{"compound": "ordered In0.5Ga0.5P0.5Sb0.5", "space_group": "P2221, no. 17", "method": "r²SCAN", "elastic Debye temperature [K]": 279.1}
{"compound": "O8 Sr1 V3", "space_group": "P21/m, no. 11", "method": "HLE16", "largest spin moment on one atom [μB]": 1.297}
{"compound": "C3 Cr1 Nb4 Ta1", "space_group": "Cm, no. 8", "method": "SevenNet-0 (machine-learned potential)", "volume [Å³ per atom]": 14}
{"compound": "C2 Cl3 N1", "space_group": "P21/c, no. 14", "system": "at 1.5 GPa", "method": "MACE-MPA-0+D3(BJ) (machine-learned potential)", "volume [Å³ per atom]": 20}